- Fe3O4F2 [C2/m]: r2SCAN+U mean electron mass 0.96 electron masses
- orthorhombic magnesium gallium tin sulfide (MgGaSnS4) [Imma, #74]: r²SCAN interband ε2 (3 eV) 3.9, interband ε2 (5 eV) 7.5
- orthorhombic intermetallic Y2Rh2Al [Immm, #71]: r²SCAN volume 20.1 Å³ per atom
- Y6AgS4 [Cmcm]: r²SCAN absorption of a small sphere in water (400 to 700 nm) 35 μm²/μm³, absorption of a small sphere in water (700 to 1350 nm) 7.1 μm²/μm³
- α-Ga4GeO8 [C2/m, #12]: r²SCAN distance to the next valence band 0.22 eV
- La3Ag2Al4 [C2/m]: r²SCAN colour CIELAB (L*) 80, colour CIELAB (a*) 1, colour CIELAB (b*) 1, colour CIELAB (C*) 2
- monoclinic lanthanum aluminum oxide (La4Al6O15) [C2/c, #15]: r²SCAN nearest neighbours (Al–O) 1.74 Å, nearest neighbours (La–O) 2.34 Å
- monoclinic (H3O)2GeF6·2H2O [P2_1/c, #14]: r2SCAN+rVV10 field gradient Vzz (Ge) -4.00 ×10²¹ V/m², field gradient's asymmetry (Ge) 0.48, quadrupole coupling size (Ge) 19.0 MHz, highest NQR line (Ge) 3.10 MHz
- orthorhombic intermetallic La2CuAl3 [Fmmm, #69]: r²SCAN mean Bader charge (La) 1.37 e, mean Bader charge (Cu) -1.16 e, mean Bader charge (Al) -0.52 e
- triclinic magnesium manganese indium bromide (MgMnIn2Br6) [P-1, #2]: r2SCAN+U+rVV10 distance to the next valence band of its spin 0.00 eV
- triclinic V4O7F5 [P1, #1]: HSE computed band gap 2.83 eV
- tetragonal intermetallic Sr4PtAg [P4/mmm, #123]: r²SCAN field gradient Vzz (Sr) -1.03 ×10²¹ V/m², field gradient's asymmetry (Sr) 0.84, quadrupole coupling size (Sr) 7.60 MHz, highest NQR line (Sr) 1.19 MHz, field gradient Vzz (Ag) -1.13 ×10²¹ V/m², field gradient's asymmetry (Ag) 0.00
- monoclinic C14H14O7Zn [P2_1, #4]: r2SCAN+rVV10 field gradient Vzz (Zn) -5.81 ×10²¹ V/m², field gradient's asymmetry (Zn) 0.14, quadrupole coupling size (Zn) 17.1 MHz, highest NQR line (Zn) 5.12 MHz
- monoclinic calcium lanthanum rhodium oxide (CaLa3Rh4O12) [Pm, #6]: r²SCAN energy of formation -2.27 eV per atom
- tetragonal lanthanum cobalt silicide (LaCo8Si5) [I4/mcm, #140]: r²SCAN states at the Fermi level 0.35 per eV per atom
- Ca4AuBiO [I4mm]: r2SCAN+rVV10 energy of formation -1.51 eV per atom
- rhombohedral titanium nitride (Ti3N) [R-3c, #167]: r²SCAN mean interband ε2 from 800 to 2500 nm 31
- monoclinic yttrium scandium selenide (YScSe3) [C2/m, #12]: r2SCAN+rVV10 nearest neighbours (Sc–Se) 2.70 Å, nearest neighbours (Y–Se) 2.82 Å
- Sr2ScO3Br [P4/nmm]: r2SCAN+rVV10 elastic constant (C11) 156 GPa, elastic constant (C12) 68.7 GPa, elastic constant (C13) 34.5 GPa, elastic constant (C33) 63.9 GPa, elastic constant (C44) 40.8 GPa, elastic constant (C66) 72.8 GPa
- monoclinic cesium cobalt rhodium fluoride (Cs2Co3RhF12) [C2/m, #12]: HSE computed band gap 0.57 eV
- rhombohedral silver manganese bromide (Ag6MnBr12) [R-3, #148]: r2SCAN+U+rVV10 nearest neighbours (Ag–Br) 2.60 Å, nearest neighbours (Mn–Br) 2.63 Å
- hexagonal intermetallic HfZrCu4Al2 [P-6m2, #187]: r²SCAN field gradient Vzz (Hf) -7.79 ×10²¹ V/m², field gradient's asymmetry (Hf) 0.00, quadrupole coupling size (Hf) 635 MHz, highest NQR line (Hf) 136 MHz, field gradient Vzz (Zr) -2.83 ×10²¹ V/m², field gradient's asymmetry (Zr) 0.00
- tetragonal strontium nickel tin antimonide (SrNi2SnSb) [P4/nmm, #129]: r²SCAN interband ε2 (3 eV) 6.8, interband ε2 (5 eV) 6.5
- rhombohedral Th2H2TeSe2 [R-3m, #166]: r2SCAN+rVV10 volume 23.1 Å³ per atom
- monoclinic sodium chromium tin selenide (NaCrSnSe4) [Pm, #6]: r2SCAN+rVV10 net moment 0.00 μB per atom
- Cs2S2O3·H2O [C2/m]: r²SCAN bulk over shear modulus 2.28, longitudinal sound speed 2.98 km/s, transverse sound speed 1.57 km/s, mean sound speed 1.75 km/s, Debye temperature 197 K, minimum lattice thermal conductivity 0.49 W/(m K)
- monoclinic potassium neptunium tin selenide (K2NpSnSe4) [P2/m, #10]: r2SCAN+rVV10 mean electron mass 6.60 electron masses
- monoclinic strontium zinc rhenium oxide (Sr2ZnReO6) [P2_1/c, #14]: r²SCAN field gradient Vzz (Sr) -3.73 ×10²¹ V/m², field gradient's asymmetry (Sr) 0.64, quadrupole coupling size (Sr) 27.5 MHz, highest NQR line (Sr) 4.43 MHz, field gradient Vzz (Zn) 2.34 ×10²¹ V/m², field gradient's asymmetry (Zn) 0.49
- Rh2PdSb [P4/mmm]: r²SCAN states at the Fermi level 0.81 per eV per atom
- monoclinic sodium aluminum chromium oxide (NaAlCr2O8) [C2/m, #12]: r2SCAN shifted to the HSE06 gap refractive index at 589 nm (at 20° from a) 2.11, refractive index at 589 nm (along b) 2.16, refractive index at 589 nm (at 19° from c) 2.18
- VWF6 [R-3]: r2SCAN + SOC magnetic anisotropy constant -38.1 MJ/m³, magnetic anisotropy energy -13 meV per magnetic atom, spin magnetisation 0.54 T
- orthorhombic lanthanum thorium nitride (LaTh3N4) [Cmmm, #65]: r²SCAN field gradient Vzz (La) 3.14 ×10²¹ V/m², field gradient's asymmetry (La) 0.93, quadrupole coupling size (La) 15.7 MHz, highest NQR line (La) 3.04 MHz